Simulation summary

AM05 gives a neutral Cu-site vacancy in tetragonal AuCu2InS4 in #121 (32-atom cell) (remark: doubtful: the average over energy may be far from the value at the Fermi level itself, and can even change the other way) a density of states within about 0.4 eV of the Fermi level of 0.614 states/eV per atom.
AM05 predicts that hexagonal Ti5Ge3 in #193 has a density of states within about 0.4 eV of the Fermi level of 0.769 states/eV per atom.
When YNiIn (P-62m) is measured, a = 7.486, c = 3.784 Å (Fe2P type). DFT-r2SCAN predicts that hexagonal YNiIn in #189 has a lattice constant a of 7.393 Å, a lattice constant c of 3.806 Å, a density of 7.256 g/cm³, a mean distance to the nearest neighbour of 2.787 Å and a shortest distance between two atoms of 2.665 Å.
DSH gives triclinic K2SeSO8 in #1 a calculated band gap of 8.98 eV.
DFT-r2SCAN gives the (10-11) surface of trigonal Hf10Ga6C in #162 (8.7 Å film) a work function of 3.59 eV.
DFT-PBEsol gives a neutral Zr vacancy (site 2 of 2) in Zr4SnC2Se in P-6m2 (32-atom cell, from the pure elements) (remark: doubtful) a formation energy of 4.89 eV.
BLYP+U predicts that Mg-site Li in orthorhombic Ca3MgO4 in #47 (1 in 4) (remark: doubtful) has a net spin moment of the cell of 0.465 μB and a largest spin moment on one atom of 0.035 μB.
r2SCAN+D4 predicts that neutral Cd on the Zn site (site 5 of 5) in rhombohedral Cd3Zn5Te8 in #160 (48-atom cell, from the pure elements) (remark: doubtful: it includes the strain energy of another functional's geometry) has a formation energy of -0.09 eV.
PET-OMat-S (machine-learned potential) predicts that rhombohedral Co2AgAl4 in #160 has an elastic constant C44 of 45.27 GPa, a Poisson's ratio (Hill average) of 0.309, a longitudinal speed of sound in a polycrystal of 5.542 km/s, a transverse speed of sound in a polycrystal of 2.915 km/s and an elastic Debye temperature of 398.8 K.
r2SCAN+D3(BJ)-ATM predicts that the (110) surface of cubic Y2PdGa in #225 (9.9 Å film) has a calculated band gap of 0.00 eV.
DFT-r2SCAN predicts that the (110) surface of tetragonal TaWGe2Si2 in #123 (6.9 Å film) has a density of states within about 0.2 eV of the Fermi level of 0.719 states/eV per atom.
HISS predicts that tetragonal ScNbSi in #139 has a density of states within about 0.2 eV of the Fermi level of 0.653 states/eV per atom.
DFT-HSE06 predicts that the (11-20) surface of rhombohedral KRhTe2 in #160 (4.1 Å film) (remark: doubtful: it includes the strain energy of another functional's geometry) has a surface energy of 0.53 J/m².
MS0 gives the (001) surface of monoclinic Ir8Ni3 in #12 (9.3 Å film) (remark: doubtful: it includes the strain energy of another functional's geometry) a surface energy of 3.81 J/m².
PET-OMat-S (machine-learned potential) predicts that K-site Ba in β-KP2SbSe6 in #4 (1 in 4) has a substitution energy of -1.91 eV.
LDA (VWN) gives the (110) surface of cubic Mg3Gd in #225 (5.1 Å film) (remark: not the ground state) a magnetic moment of 1.82 μB per atom.
DFT-r2SCAN gives Rb2K2Mg4Bi3Sb in I4mm a formation energy of -0.65 eV per atom.
DFT-PBEsol gives trigonal CsLiHgF6 in #149 a density of states within about 0.2 eV of the Fermi level of 1.102 states/eV per atom.
DFT-r2SCAN predicts that a neutral Ti-site vacancy in tetragonal Ta2TiC2Si in #107 (30-atom cell) has a density of states within about 0.4 eV of the Fermi level of 0.406 states/eV per atom.
DFT-r2SCAN predicts that Si-site Zn in monoclinic Cu5Si in #8 (1 in 6) has a lattice constant a of 9.302 Å, a lattice constant b of 2.614 Å, a lattice constant c of 5.967 Å, a mean distance from the doped site to its 12 nearest neighbours of 2.547 Å and a change in volume per atom of 0.158 %.
PET-OMat-S (machine-learned potential) predicts that a neutral In-site vacancy (next to 11 In and 1 Sr) in tetragonal SrIn8 in #139 (27-atom cell, In-rich) has a formation energy of 0.38 eV.
DFT (LDA) predicts that a neutral W-site vacancy (next to 9 Al and 3 Cu) in trigonal W2AgCuAl8 in #149 (36-atom cell, from the pure elements) (remark: doubtful: it includes the strain energy of another functional's geometry) has a formation energy of 1.25 eV.
optB88-vdW predicts that a slab model of the (10-10) surface of La2PdAl6 (about 10 Å thick (on the ordered crystal's own axes), with Zn for the outermost Al) has a density of states within about 0.2 eV of the Fermi level of 0.582 states/eV per atom.
DFT (LDA) predicts that the (110) surface of cubic KTlCl2 in #225 (8.0 Å film) has an ionization energy of 5.93 eV.